Compound  Symmetry  System  Functional  Remark  Surface formation energy [J m-2]
Sc2NiCu  P21/m  (201) surface, no spin  DFT (r2SCAN)  -  1.5
Br2 S1 Zr2  No. 166  (0001) surface plane  r2SCAN+D4  -  0.1
half-Heusler LiMgBi  F-43m  (110) surface  r2SCAN+rVV10  -  0.6
B1 Be4 Li1 N4  No. 59  (201) surface plane  DFT (r2SCAN)  -  0.9
Cr2 S1 Se2  No. 11  (10-1) surface plane  r2SCAN+rVV10  -  0.5
B1 Fe1 Mn1  No. 12  (001) surface plane  DFT (r2SCAN)  -  2.3
Cu1 K1 Te1  No. 194  (11-24) surface plane  r2SCAN+rVV10  -  0.5
CeSiC2  I-42d  (301) surface  DFT (r2SCAN)  -  1.4
arsenic(III) telluride (As2Te3)  No. 206  (110) surface plane  r2SCAN+D4  perhaps lowered by a distortion  0.3
Ba4Mn2Ti2O11  P42/mmc  (112) surface  DFT (r2SCAN)  -  1.1
Au6 Li1 Sn9  No. 156  (01-11) surface plane  DFT (r2SCAN)  -  0.5
K14(TeSe2)(PO4)4  P1  (10-1) surface  DFT (r2SCAN)  -  0.2
Ag1 S2 Sc1  No. 109  (112) surface plane  DFT (r2SCAN)  -  0.5
As4 Cd1 Ge1 In2  No. 82  (211) surface plane  r2SCAN+rVV10  -  0.7
CrCl  I4/mmm  (101) surface  DFT (r2SCAN)  perhaps lowered by a distortion  0.1
V3Tc3MnRu  R-3m  (11-20) surface  DFT (r2SCAN)  -  3.0
B22 Br7 F2 H2 N22 Sb5  No. 1  (017) surface plane  r2SCAN+rVV10  -  0.2
Ba(BF4)2  Fddd  (110) surface  DFT (r2SCAN)  -  0.2
ZrSe2S  Pnma  (100) surface  r2SCAN+rVV10  -  0.2
NiCoMnMo4B7N7Se2S6Cl6  P-3  (0001) surface  r2SCAN+rVV10  -  0.1
K1 Na2 P1  No. 225  (331) surface plane  DFT (r2SCAN)  -  0.4
keutschite (AgCu2AsS4)  -  (001) surface plane  DFT (r2SCAN)  may be polar  0.6
BiI2F  P-3m1  (01-11) surface  r2SCAN+rVV10  may be polar  0.4
Al2 Os3 Re1 Ta2  No. 224  (211) surface plane  DFT (r2SCAN)  -  3.4